Computed values

In8Bi4Se3S in C222
functional: AM05
remark: doubtful: it includes the strain energy of another functional's geometry
formation energy referenced to the I41/amd phases of In2BiSe and In2BiS: 1.340 meV/atom